crystal	system	functional	remark	result
clean Si(001)-2×1	band of the Ge-H stretch of GeH bonded to three Si (one mode per cell) at the reacting site after the step SiH3CH3(g) → SiH2CH3* + H* (at neighbouring atoms of two dimers in one row (bare Ge and bare Ge)), 2.4 nm² cell	PBEsol	not checked against measurements; the product may have lower forms; rough, from few k-points	sum of the two in-plane components of the infrared intensity per cell 63 km/mol
amorphous SiO2 with 4.1 OH per nm²	band of the rock of CH2 bonded to C and N (mixed with the rock of CH3 bonded to C; the lower in wavenumber of 2 such; 3 modes per cell) at the reacting site before the step O-H* + O-Hf(NEtMe)3* → (O)2Hf(NEtMe)2* + HNEtMe (earlier: Hf(NEtMe)4 binds at O-H and loses NEtMe as HNEtMe), 1.5 nm² cell	PBEsol	not checked against measurements; one small patch, and a learned potential made the glass	IR band intensity per simulation cell (electric field along the surface normal) 1.4 km/mol